Computed values

Crystal & Space group & Case & Functional & Remark & V/N [A^3/atom] \\
\hline
CTiO₄ & F4̄3m & - & r²SCAN & - & 16.3 \\
lanthanum yttriate & P3m1 & ε_biax = -2.4% in the (112̄0) plane & CHGNet 0.3.0+D3(BJ) (machine-learned potential) & - & 14.7 \\
Ni2MnGa & Fm-3m & - & CHGNet 0.3.0 (machine-learned potential) & - & 12.1 \\
InGaPAs & R3m & ε_biax = -1.5% in the (0001) plane & GFN1-xTB (tight binding) & - & 23.9 \\
CSi₇ & R3 & ε_biax = +1.6% in the (0001) plane & Tersoff (force field) & - & 15.9 \\
Zn₂PbSn intermetallic & Pm & ε_biax = -2% in the (001) plane & MACE-MPA-0 (machine-learned potential) & doubtful & 22.7 \\
MgZnPI & P3m1 & - & DFT-LDA & - & 26.4 \\
CdMnS2 & Cm & -1.6% uniaxial strain along [010] & GGA-PBEsol & - & 22.2 \\